- In3ScO6 in R3: MACE-MPA-0+D3(BJ) (machine-learned potential) elastic stiffness c44 66.30 GPa
- LiBiTe2 in R-3m: SevenNet-0 (machine-learned potential) elastic stiffness c44 16.82 GPa, Poisson's ratio ν<sub>H</sub> in the Hill approximation 0.287, polycrystalline P-wave velocity 2.863 km/s, transverse acoustic velocity v<sub>T</sub> in polycrystalline form 1.564 km/s, Debye temperature Θ<sub>D</sub> from the average sound velocity 167.5 K
- PtNiSn<sub>2</sub> in P-3m1, #164: PET-OMat-S (machine-learned potential) elastic stiffness c44 62.51 GPa, Poisson's ratio ν<sub>H</sub> in the Hill approximation 0.337, polycrystalline P-wave velocity 4.022 km/s, transverse acoustic velocity v<sub>T</sub> in polycrystalline form 1.994 km/s, Debye temperature Θ<sub>D</sub> from the average sound velocity 249.2 K
- Ga<sub>3</sub>SbPAs in P3m1, #156: PBE (remark: doubtful) elastic stiffness c44 32.52 GPa, Poisson's ratio ν<sub>H</sub> in the Hill approximation 0.247, Vickers hardness (empirical model) 5.258 GPa, polycrystalline P-wave velocity 4.606 km/s, transverse acoustic velocity v<sub>T</sub> in polycrystalline form 2.671 km/s, Debye temperature Θ<sub>D</sub> from the average sound velocity 302.8 K
- ZrSi<sub>5</sub>N<sub>8</sub> in I-4, #82: PET-OMat-S (machine-learned potential) (remark: doubtful: the cell is unstable against strain in DFT) elastic stiffness c44 129.2 GPa
- Ga4TeSe2S in R3m: PET-MAD-S 1.6+D3(BJ) (machine-learned potential) elastic stiffness c44 9.40 GPa
- PbCdS2 in R-3m, on the lattice of PbZnS2: PET-MAD-S 1.6 (machine-learned potential) elastic stiffness c44 47.74 GPa, Poisson's ratio ν<sub>H</sub> in the Hill approximation 0.344, polycrystalline P-wave velocity 4.392 km/s, transverse acoustic velocity v<sub>T</sub> in polycrystalline form 2.142 km/s, Debye temperature Θ<sub>D</sub> from the average sound velocity 259.8 K
- Hg<sub>4</sub>Zn<sub>4</sub>S<sub>3</sub>Te<sub>5</sub> in P3m1, #156: PET-MAD-S 1.6+D3(BJ) (machine-learned potential) elastic stiffness c44 15.58 GPa, Poisson's ratio ν<sub>H</sub> in the Hill approximation 0.343, polycrystalline P-wave velocity 3.329 km/s, transverse acoustic velocity v<sub>T</sub> in polycrystalline form 1.629 km/s, Debye temperature Θ<sub>D</sub> from the average sound velocity 179.9 K
- Sb<sub>2</sub>Hf<sub>2</sub>O<sub>7</sub> in Fd-3m, #227: PBEsol elastic stiffness c44 71.71 GPa, Poisson's ratio ν<sub>H</sub> in the Hill approximation 0.296, polycrystalline P-wave velocity 5.731 km/s, transverse acoustic velocity v<sub>T</sub> in polycrystalline form 3.084 km/s, Debye temperature Θ<sub>D</sub> from the average sound velocity 432.8 K
- CaZr<sub>2</sub>Pb<sub>2</sub> in P4/nmm, #129: MACE-MPA-0 (machine-learned potential) elastic stiffness c44 28.71 GPa
- Hg<sub>3</sub>S<sub>2</sub>Se in P3m1, #156: PET-OMat-S (machine-learned potential) elastic stiffness c44 13.90 GPa, Poisson's ratio ν<sub>H</sub> in the Hill approximation 0.339, polycrystalline P-wave velocity 3.044 km/s, transverse acoustic velocity v<sub>T</sub> in polycrystalline form 1.503 km/s, Debye temperature Θ<sub>D</sub> from the average sound velocity 165.0 K
- AsSbSe<sub>2</sub>Te in R3m, #160: MACE-MPA-0+D3(BJ) (machine-learned potential) elastic stiffness c44 25.57 GPa, Poisson's ratio ν<sub>H</sub> in the Hill approximation 0.318
- SrGe<sub>2</sub> in I4/mmm, #139: PBE elastic stiffness c44 -11.92 GPa
- CdCo<sub>3</sub>O<sub>4</sub> in P3m1, #156: PET-OMat-S (machine-learned potential) elastic stiffness c44 20.05 GPa, Poisson's ratio ν<sub>H</sub> in the Hill approximation 0.404, polycrystalline P-wave velocity 5.138 km/s, transverse acoustic velocity v<sub>T</sub> in polycrystalline form 2.064 km/s, Debye temperature Θ<sub>D</sub> from the average sound velocity 292.8 K
- InFeCrO<sub>4</sub> in R3m, #160: PET-OMat-S (machine-learned potential) elastic stiffness c44 49.40 GPa
- moissanite-6H (SiC): PET-OMat-S (machine-learned potential) elastic stiffness c44 159.0 GPa [lab value: C44 169 GPa (6H, single crystal)]